When PuCe3Sr4N8 [R-3m] is calculated with DFT-r2SCAN, the electron mass (in the ab plane) is 13 m_e and the electron mass (along c) is 13 m_e.

When NiMgSi [P4/nmm] is calculated with DFT-HSE06, the theoretical band gap is 0.00 eV.

When ZnTiZr4 [Cmmm] is calculated with DFT-r2SCAN, the energy of formation is -0.06 eV per atom.

We ran DFT-HSE06 on CuClF2 [P-1] and found that its theoretical band gap is 3.01 eV.